Computed values

When aqueous [Cd(CH2N5)(OH)(H2O)4] (distorted octahedral, singlet, ligand bound by 1 ring N; ligand, in any protonation state: 5-aminotetrazolate) is calculated with B3LYP-D4/C-PCM with no outer waters, the highest normal-mode frequency (harmonic) is 3836 cm^-1.